HfZrNbPd (space group No. 99) by r2SCAN -> reflectivity (450 nm) 53 %, reflectivity (550 nm) 63 %, reflectivity (633 nm) 62 %, reflectivity (650 nm) 63 %